Computed values

compound, case, method, remark, "E_slab+ads − E_slab − E_ads,free [eV]"
"N,N'-diisopropylformamidine adsorbed on hydroxylated α-Al2O3(0001), with 15.3 bridging OH per nm²", "intact molecule, surface coverage 0.73 nm^-2", RPBE-D3//r2SCAN+rVV10, not checked against measurements, -1.08
Si(100)-(2×1) with one OH and one H on each dimer (OH all on the same side of the row) and adsorbed BCl3, "intact molecule, surface coverage 0.85 nm^-2", rev-vdW-DF2//r2SCAN+rVV10, "not checked against measurements; at best metastable, as a reacted form is lower in r2SCAN+rVV10", -1.00